Calculated properties

Formula & Symmetry & System & Method & Computed electronic band gap [eV] \\
\hline
Sr$_{5}$MgS$_{6}$ & C2/m, #12 & +2.4% uniaxial strain along [010] & HSE06 & 3.5 \\